crystal	method	remark	E_f [reference phases: Rh(s), CH₄(g), H₂(g)] [eV]
Rh(CH₂CHCH₂)₂ on Si-terminated MnP-type RhSi(011), axes b < a < c	optB88-vdW//rev-vdW-DF2	the same calculation in rev-vdW-DF2 missed its lab check	4.65